orthorhombic CsAcMgTe3 (Cmcm, No. 63) by PBEsol → density 5.17 g/cm³
hexagonal SrGaGe (P-6m2, No. 187) by r2SCAN → density 5.14 g/cm³, energy above competing phases 21 meV/atom, cohesive energy 3.45 eV/atom, states at Fermi level 0.34 per eV per atom